| crystal | case | method | DOS within ~0.2 eV of EF [states/eV per atom] |
|---|---|---|---|
| HfTe2 | sheet, two layers, parallel, Te over Te | DFT-LDA | 0.274 |